Computed values

Crystal  Symmetry  System  Method  Remark  Mean Fermi velocity ⟨vF⟩ [10⁵ m/s]
NiSi2  P-3m1  -  DFT (PBEsol)  doubtful  9.732
PdSe  P63/mmc  -  DFT (PBE)  -  4.423
NbTaP2  P3m1  -  DFT (PBE)  -  2.016
OsTi  Pm-3m  at the lattice parameters of HfOs  DFT (PBEsol)  doubtful  5.105